We ran binary-encounter-Bethe (BEB) theory on Hartree-Fock orbitals with an ωB97M-V threshold on gaseous TiF4(NCMe) (name: (acetonitrile)tetrafluorotitanium) (remark: not checked against measurements; Hartree-Fock's electronic state may differ from DFT's) and found that its rate coefficient for ionization by electron impact (Maxwell–Boltzmann distribution, k_BT_e = 2 eV) is 3.5e-17 m³/s, its rate coefficient for ionization by electron impact (Maxwell–Boltzmann distribution, k_BT_e = 3 eV) is 5.5e-16 m³/s, its rate coefficient for ionization by electron impact (Maxwell–Boltzmann distribution, k_BT_e = 5 eV) is 6.2e-15 m³/s and its rate coefficient for ionization by electron impact (Maxwell–Boltzmann distribution, k_BT_e = 10 eV) is 5e-14 m³/s.
When gaseous Ge(OH)(acac) (name: (acetylacetonato)(hydroxo)germanium) is calculated with binary-encounter-Bethe (BEB) theory on Hartree-Fock orbitals with an ωB97M-V threshold (remark: not checked against measurements), the rate coefficient for ionization by electron impact (Maxwell–Boltzmann distribution, k_BT_e = 2 eV) is 4.7e-16 m³/s, the rate coefficient for ionization by electron impact (Maxwell–Boltzmann distribution, k_BT_e = 3 eV) is 3.4e-15 m³/s, the rate coefficient for ionization by electron impact (Maxwell–Boltzmann distribution, k_BT_e = 5 eV) is 2.2e-14 m³/s and the rate coefficient for ionization by electron impact (Maxwell–Boltzmann distribution, k_BT_e = 10 eV) is 1.2e-13 m³/s.
We ran binary-encounter-Bethe (BEB) theory on Hartree-Fock orbitals with an ωB97M-V threshold on gaseous W(OH) (name: hydroxotungsten) (remark: not checked against measurements; Hartree-Fock's electronic state may differ from DFT's; a ground state's spin is unsure) and found that its rate coefficient for ionization by electron impact (Maxwell–Boltzmann distribution, k_BT_e = 2 eV) is 7.7e-16 m³/s, its rate coefficient for ionization by electron impact (Maxwell–Boltzmann distribution, k_BT_e = 3 eV) is 4e-15 m³/s, its rate coefficient for ionization by electron impact (Maxwell–Boltzmann distribution, k_BT_e = 5 eV) is 1.8e-14 m³/s and its rate coefficient for ionization by electron impact (Maxwell–Boltzmann distribution, k_BT_e = 10 eV) is 6.9e-14 m³/s.
We ran binary-encounter-Bethe (BEB) theory on Hartree-Fock orbitals with an ωB97M-V threshold on gaseous LuH2 (name: lutetium dihydride) (remark: not checked against measurements; Hartree-Fock's electronic state may differ from DFT's) and found that its rate coefficient for ionization by electron impact (Maxwell–Boltzmann distribution, k_BT_e = 2 eV) is 1e-15 m³/s, its rate coefficient for ionization by electron impact (Maxwell–Boltzmann distribution, k_BT_e = 3 eV) is 4.6e-15 m³/s, its rate coefficient for ionization by electron impact (Maxwell–Boltzmann distribution, k_BT_e = 5 eV) is 1.8e-14 m³/s and its rate coefficient for ionization by electron impact (Maxwell–Boltzmann distribution, k_BT_e = 10 eV) is 6.4e-14 m³/s.
When gaseous TiCl(NMe2) (name: chloro(dimethylamido)titanium) is calculated with binary-encounter-Bethe (BEB) theory on Hartree-Fock orbitals with an ωB97M-V threshold (remark: not checked against measurements; Hartree-Fock's electronic state may differ from DFT's), the rate coefficient for ionization by electron impact (Maxwell–Boltzmann distribution, k_BT_e = 2 eV) is 6.2e-16 m³/s, the rate coefficient for ionization by electron impact (Maxwell–Boltzmann distribution, k_BT_e = 3 eV) is 3.9e-15 m³/s, the rate coefficient for ionization by electron impact (Maxwell–Boltzmann distribution, k_BT_e = 5 eV) is 2.2e-14 m³/s and the rate coefficient for ionization by electron impact (Maxwell–Boltzmann distribution, k_BT_e = 10 eV) is 1.1e-13 m³/s.
When gaseous BaF (name: barium monofluoride) is calculated with binary-encounter-Bethe (BEB) theory on Hartree-Fock orbitals with an ωB97M-V threshold (remark: not checked against measurements; too low, as an outer core shell is left out), the rate coefficient for ionization by electron impact (Maxwell–Boltzmann distribution, k_BT_e = 2 eV) is 7.9e-15 m³/s, the rate coefficient for ionization by electron impact (Maxwell–Boltzmann distribution, k_BT_e = 3 eV) is 2.1e-14 m³/s, the rate coefficient for ionization by electron impact (Maxwell–Boltzmann distribution, k_BT_e = 5 eV) is 5.2e-14 m³/s and the rate coefficient for ionization by electron impact (Maxwell–Boltzmann distribution, k_BT_e = 10 eV) is 1.1e-13 m³/s.
When gaseous BCl(OEt) (name: chloro(ethoxo)boron) is calculated with binary-encounter-Bethe (BEB) theory on Hartree-Fock orbitals with an ωB97M-V threshold (remark: not checked against measurements), the rate coefficient for ionization by electron impact (Maxwell–Boltzmann distribution, k_BT_e = 2 eV) is 2.9e-16 m³/s, the rate coefficient for ionization by electron impact (Maxwell–Boltzmann distribution, k_BT_e = 3 eV) is 2.1e-15 m³/s, the rate coefficient for ionization by electron impact (Maxwell–Boltzmann distribution, k_BT_e = 5 eV) is 1.3e-14 m³/s and the rate coefficient for ionization by electron impact (Maxwell–Boltzmann distribution, k_BT_e = 10 eV) is 7.2e-14 m³/s.
We ran binary-encounter-Bethe (BEB) theory on Hartree-Fock orbitals with an ωB97M-V threshold on gaseous Fe(OH)(Me-amd) (name: (N,N'-dimethylacetamidinato)(hydroxo)iron) (remark: not checked against measurements; Hartree-Fock's electronic state may differ from DFT's) and found that its rate coefficient for ionization by electron impact (Maxwell–Boltzmann distribution, k_BT_e = 2 eV) is 7e-16 m³/s, its rate coefficient for ionization by electron impact (Maxwell–Boltzmann distribution, k_BT_e = 3 eV) is 4.2e-15 m³/s, its rate coefficient for ionization by electron impact (Maxwell–Boltzmann distribution, k_BT_e = 5 eV) is 2.4e-14 m³/s and its rate coefficient for ionization by electron impact (Maxwell–Boltzmann distribution, k_BT_e = 10 eV) is 1.2e-13 m³/s.
We ran binary-encounter-Bethe (BEB) theory on Hartree-Fock orbitals with an ωB97M-V threshold on gaseous AlBr3(CO) (name: tribromo(carbonyl)aluminium) (remark: not checked against measurements) and found that its rate coefficient for ionization by electron impact (Maxwell–Boltzmann distribution, k_BT_e = 2 eV) is 3.8e-16 m³/s, its rate coefficient for ionization by electron impact (Maxwell–Boltzmann distribution, k_BT_e = 3 eV) is 3.5e-15 m³/s, its rate coefficient for ionization by electron impact (Maxwell–Boltzmann distribution, k_BT_e = 5 eV) is 2.4e-14 m³/s and its rate coefficient for ionization by electron impact (Maxwell–Boltzmann distribution, k_BT_e = 10 eV) is 1.2e-13 m³/s.